alpha-quartz silica [#154], (P$_{Si}$ + C$_{Si}$) complex, charge 0, spin 1/2, about C1 symmetry, nucleus: O with 1 C at 1.37 Å and 1 Si at 1.63 Å, 1.37 Å from the atom with the most spin by HSE06 (remark: this charge is never the stable one) -> a$_{iso}$(¹⁷O) -16.2 MHz, electron–nuclear dipolar coupling constant T for ¹⁷O (A∥ = A$_{iso}$ + 2T) -18.1 MHz, C$_{Q}$(¹⁷O) -9.24 MHz, asymmetry parameter η 0.39, spin density integrated over the atom's Voronoi cell 0.095 electrons, atomic s spin population ρ$_{s}$ (PAW sphere) 0.002 electrons